DFT results

Crystal  System  Functional  Remark  Reaction energy of ligand uptake [eV]
5-fold site on the ScF3(100) surface  reaction Sc(Me2amd)2* + F* + H(Me2amd)(g) → Sc(Me2amd)3* + HF(g) (Me2amd = N,N'-dimethylacetamidinate) at a top Sc atom (originally bonded to 5 F), 1.62 nm^2 surface supercell  RPBE//r²SCAN+rVV10  not checked against measurements; a state may be metastable; crowded by its periodic images; includes a rearrangement of the surface  2.71
amorphous AlF3  reaction AlI* + F* + SiI4(g) → AlI2* + SiFI3(g) at a top Al atom (originally bonded to 5 F), 1.39 nm² cell  rev-vdW-DF2//r²SCAN+rVV10  not checked against measurements; one site of one small amorphous model  0.13
clean Y2O3(111) surface of the bixbyite phase  reaction YCl3* + NH3(g) → YCl3(NH3)* at a top Y atom (originally bonded to 5 O), 1.94 nm^2 surface supercell  RPBE//r²SCAN+rVV10  not checked against measurements; a state may be metastable  0.14
(001) facet of SnF4  reaction Sn* + F* + Ga(NMe2)3(g) → Sn(NMe2)* + GaF(NMe2)2(g) at a top Sn atom (originally bonded to 6 F), 1.65 nm^2 surface supercell  r²SCAN+rVV10  not checked against measurements  -0.72
amorphous Al2O3 surface with an F coverage of 7.2 nm⁻²  reaction Al* + F* + Ga(NMe2)3(g) → Al(NMe2)* + GaF(NMe2)2(g) at a top Al atom (originally bonded to 2 O and 2 F), 1.11 nm^2 surface supercell  rev-vdW-DF2//r²SCAN+rVV10  not checked against measurements; one patch of a glass that a learned potential made; the surface is metastable, as it has a lower form  0.24
β-Si3N4(0001) surface terminated with 6.0 F and 6.0 NH per nm²  reaction Si* + F* + Al(CH3)3(g) → Si(CH3)* + AlF(CH3)2(g) at a top Si atom (originally bonded to 3 N and 1 F), 1.50 nm^2 surface supercell  HSE06-D3(BJ)//r²SCAN+rVV10  not checked against measurements  -0.45
fluorinated monoclinic HfO2(-111), with 18.3 F per nm²  reaction Hf* + F* + H(Me2amd)(g) → Hf(Me2amd)* + HF(g) (Me2amd = N,N'-dimethylacetamidinate) at a top Hf atom (originally bonded to already come out onto the surface, 6.3 Å from its site, and has 6 F), in a rebuilt form of the surface, 1.31 nm² cell  HSE06-D3(BJ)//r²SCAN+rVV10  not checked against measurements; the surface has many rebuilt forms, and lower ones may exist; the surface is metastable, as it has a lower form  -0.14
ZrF4(-111) in the β phase  reaction Zr(py)* + pyridine(g) → Zr(py)2* (py = pyridine) at a top Zr atom (originally bonded to 6 F), 1.80 nm^2 surface supercell  ωB97M-V//r²SCAN+rVV10  not checked against measurements; a state may be metastable  -1.16
fluorinated wz-ZnO(10-10), 11.9 F nm⁻²  reaction Zn* + F* + Al(CH3)3(g) → Zn(CH3)* + AlF(CH3)2(g) at a top Zn atom (originally bonded to 4 F and 1 O), 1.34 nm^2 surface supercell  ωB97M-V//r²SCAN+rVV10  not checked against measurements; the surface is metastable, as it has a lower form  -0.66
HfF4(100) carrying one additional HfF4 formula unit  reaction Hf* + pyridine(g) → Hf(py)* (py = pyridine) at the added Hf atom (originally bonded to 6 F), 1.52 nm^2 surface supercell  ωB97M-V//r²SCAN+rVV10  not checked against measurements  -1.77
Ir(111) with one atom added on the surface  reaction Ir(HCOO)2* + HCOOH(g) → Ir(HCOO)3* + 0.5 H2(g) at the added Ir atom (originally bonded to 3 Ir), 1.59 nm^2 surface supercell  RPBE//r²SCAN+rVV10  not checked against measurements; a state may be metastable  0.08
fluorinated (110) face of rutile-phase SnO2 carrying 9.3 fluorine atoms per square nanometer  reaction Sn* + F* + Hhfac(g) → Sn(hfac)* + HF(g) at a top Sn atom (originally bonded to 5 O and 1 F), 1.29 nm^2 surface supercell  rev-vdW-DF2//r²SCAN+rVV10  not checked against measurements; sensitive to the slab's thickness  0.42
bare (100) facet of NiO  reaction Ni(acac)* + Hacac(g) → Ni(acac)2* + H* (on O) at a top Ni atom (originally bonded to 5 O), 1.38 nm^2 surface supercell  rev-vdW-DF2//r²SCAN+rVV10  not checked against measurements; crowded by its periodic images  -1.19
glassy AlOF  reaction Al* + F* + CH3OH(g) → Al(OCH3)* + HF(g) at a top Al atom (originally bonded to 4 F and 2 O), on a reconstructed surface, cell area 1.39 nm²  rev-vdW-DF2//r²SCAN+rVV10  not checked against measurements; one site of one small amorphous model  0.06
glassy HfOF2  reaction Hf(CH3)3* + F* + CH4(g) → Hf(CH3)4* + HF(g) at a top Hf atom (originally bonded to 6 F), 1.39 nm^2 surface supercell  HSE06-D3(BJ)//r²SCAN+rVV10  not checked against measurements; one site of one small amorphous model  2.48
Co(0001) with one atom added on the surface  reaction Co* + CH3COOH(g) → Co(CH3COO)* + 0.5 H2(g) at the added Co atom (originally bonded to 3 Co), 1.31 nm^2 surface supercell  rev-vdW-DF2//r²SCAN+rVV10  not checked against measurements  -1.34
β-ZrF4(100) with one added ZrF4 unit  reaction Zr(CH3)2* + F* + Al(CH3)3(g) → Zr(CH3)3* + AlF(CH3)2(g) at the added Zr atom (originally bonded to 6 F), 1.54 nm² cell  RPBE//r²SCAN+rVV10  not checked against measurements  -0.56
(010) facet of YF3  reaction Y* + F* + HCOOH(g) → Y(HCOO)* + HF(g) at a top Y atom (originally bonded to 8 F), 1.66 nm^2 surface supercell  rev-vdW-DF2//r²SCAN+rVV10  not checked against measurements  -0.03
α-cristobalite SiO2(101) with 4.9 × 10¹⁴ F atoms per cm²  reaction Si* + F* + H2(g) → SiH* + HF(g) at a top Si atom (originally bonded to 3 O and 1 F), 1.63 nm^2 surface supercell  rev-vdW-DF2//r²SCAN+rVV10  not checked against measurements  1.31
(0001) facet of LaF3  reaction La* + NH3(g) → La(NH3)* at a top La atom (originally bonded to 9 F), 1.33 nm^2 surface supercell  ωB97M-V//r²SCAN+rVV10  not checked against measurements  -0.93
(10-10) facet of LaCl3  reaction La(PMe3)* + PMe3(g) → La(PMe3)2* at a top La atom (originally bonded to 8 Cl), 1.96 nm^2 surface supercell  rev-vdW-DF2//r²SCAN+rVV10  not checked against measurements; a state may be metastable  0.19
(111) facet of SrF2  reaction Sr* + F* + C2H6(g) → Sr(C2H5)* + HF(g) at a top Sr atom (originally bonded to 7 F), 1.29 nm^2 surface supercell  HSE06-D3(BJ)//r²SCAN+rVV10  not checked against measurements  3.16
(10-14) facet of NiCl2  reaction Ni(SCH3)* + Cl* + CH3SH(g) → Ni(SCH3)2* + HCl(g) at a top Ni atom (originally bonded to 5 Cl), 1.44 nm^2 surface supercell  RPBE//r²SCAN+rVV10  not checked against measurements  0.36
Cu(111) with one atom added on the surface  reaction CuCl* + CNCH3(g) → CuCl(CNCH3)* at the added Cu atom (originally bonded to 3 Cu), 1.37 nm^2 surface supercell  r²SCAN+rVV10  not checked against measurements  -1.70